B2S3 [R-3c, no. 167]
functional: r2SCAN with independent particles and HSE06's gap, at 589 nm
birefringence Δn at 589 nm for a photon energy below the direct gap: 0.982
index of refraction at λ = 589 nm (if hν is below the direct bandgap): 2.52

NbLiCl6 [R-3, no. 148], temperature: 600, doping: 21
functional: scattering in proportion to the density of states in r2SCAN with spin-orbit coupling
S (n-type, 10²¹ cm⁻³, 600 K, 1/τ ∝ DOS): -115 μV/K
Seebeck coefficient at 600 K and a hole concentration of 10²¹ cm⁻³ with a scattering rate proportional to the density of states: 141 μV/K

Na2S [P63mc, no. 186]
functional: r2SCAN+rVV10
min ω_opt(Γ): 93 1/cm
maximum phonon frequency ω_max at Γ (with NAC): 320 1/cm
mean wavenumber of the polar vibrational modes: 151 1/cm

Pb2IF3 [P4/nmm, no. 129]
functional: a fit to the RPA's screening (on r2SCAN's bands)
inverse screening length μ: 1.22 Å⁻¹

InPd2Sr2 [C2/c, no. 15]
functional: r2SCAN+rVV10
theoretical density: 6.62 g/cm^3
formation energy with respect to competing phases: -38 meV per atom
atomisation energy per atom: 3.78 eV per atom
electronic density of states at the Fermi level N(EF): 0.30 per eV per atom

NiLiF3 [Imm2, no. 44]
functional: r2SCAN+U
theoretical density: 3.87 g/cm^3
formation energy with respect to competing phases: 43 meV per atom

rock-salt ZrS [Fm-3m]
functional: r2SCAN meta-GGA
theoretical density: 5.74 g/cm^3
formation energy with respect to competing phases: 298 meV per atom
atomisation energy per atom: 5.88 eV per atom
electronic density of states at the Fermi level N(EF): 0.66 per eV per atom

Li2SiN2 [I-42d, no. 122]
functional: r2SCAN meta-GGA
formation energy from the elements: -1.12 eV per atom

Ca2BaGeF2 [P-3m1, no. 164]
functional: r2SCAN meta-GGA
V/N: 25.7 Å3/atom

AlNaSe2 [I4/mcm, no. 140]
functional: r2SCAN meta-GGA
calculated energy gap: 2.99 eV

Pb2CN2S [R-3m, no. 166]
functional: r2SCAN+rVV10
total (electronic + ionic) dielectric constant: 67.8

Ag2TeBr6 [P-31m, no. 162]
functional: r2SCAN+rVV10
average electron effective mass: 0.93 m₀

VBe2O3F3 [C2, no. 5]
functional: DFT-LDA
theoretical density: 2.60 g/cm^3

K2NaB3F12 [P212121, no. 19]
functional: r2SCAN+rVV10
magnetic moment: 0.00 μ_B/atom

PbICl [P-62m, no. 189]
functional: r2SCAN+rVV10
remark: without LO-TO splitting
highest phonon wavenumber at q = 0 (without LO–TO splitting): 194 1/cm

β-VO(PO4) [Pnma], temperature: 300
functional: Boltzmann equation in PBEsol
average phonon thermal conductivity at room temperature from Boltzmann transport with the PBEsol functional: 4.50 W m⁻¹ K⁻¹
PBEsol Boltzmann-transport lattice thermal conductivity κl along the lowest-κ direction at room temperature: 1.45 W m⁻¹ K⁻¹
ratio of highest to lowest directional lattice thermal conductivity at room temperature from the Boltzmann transport equation with PBEsol: 4.81
average phonon linewidth-to-frequency ratio at room temperature from the Boltzmann transport equation with PBEsol: 2.1 %
κC/(κP + κC) at room temperature (PBEsol phonon BTE): 12 %

CuBaTeF [P4/nmm, no. 129]
functional: r2SCAN+rVV10 with independent particles and HSE06's gap
ion-clamped dielectric constant within the independent-particle approximation (IPA): 6.13
difference in optical absorption threshold between polarizations: 0.78 eV
theoretical maximum solar cell efficiency for a film 500 nm thick: 9.1 %
α at λ = 589 nm: 0.18 per μm

ZrCs2SeCl4 [P4mm, no. 99]
functional: r2SCAN meta-GGA
formation energy from the elements: -2.15 eV per atom

PtSe [R-3, no. 148]
functional: r2SCAN meta-GGA
V/N: 19.6 Å3/atom

AgI2Cl [Cmc21]
functional: r2SCAN+rVV10
V/N: 32.9 Å3/atom

WOBr2Cl2 [C2/m, no. 12]
functional: r2SCAN+D4
formation energy from the elements: -1.21 eV per atom

Lu2H2SeI2 [Imm2, no. 44]
functional: r2SCAN+D3
magnetic moment: 0.00 μ_B/atom

CuZn2InSe4 [I-4]
functional: r2SCAN meta-GGA
average electron effective mass: 0.10 m₀

ordered Ga0.75Al0.25S [P21/m, no. 11]
functional: r2SCAN meta-GGA
average electron effective mass: 0.62 m₀